transition-state theory on r²SCAN+rVV10 predicts that the reaction [C5H13O2Si]* + Mo(CO)6 → [C5H13O2Si]Mo(CO)5* + CO at a full inhibitor layer of trimethoxy(propyl)silane (bound by Si(nPr)(OMe)3 + H* → SiC5H13O2* + CH4O; 2.8 per nm²) on amorphous SiO2 surface bearing 4.1 OH groups per nm² (surface cell area 1.45 nm², p = 10 Pa) (remark: not checked against measurements; one patch of a glass that a learned potential made; the slab has a lower form; with estimated vibrations) has an Arrhenius activation energy of the reaction from the adsorbed state at 250 °C of 1.55 eV, a log10 of the attempt frequency for reaction from the adsorbed state in s⁻¹ at 250 °C of 12.1, a base-10 logarithm of the unimolecular rate constant from the adsorbed state in s⁻¹ at 250 °C of -2.8, a log10 of the rate constant of the reverse reaction in s⁻¹ at 250 °C of 9.8 and a base-10 logarithm of the reactive sticking coefficient, 250 °C of -15.8.